GGA-PBEsol gives the Σ17 (410)[001] symmetric tilt grain boundary in fcc Cu (pulled along its normal at 0 K with the lateral lattice held, 54-site bicrystal 3.6 Å across at its narrowest with boundaries 12 Å apart, 450 eV cutoff, strain counted from the clean bicrystal's length, tension positive) a normal traction at 14.25% strain of 16.3 GPa.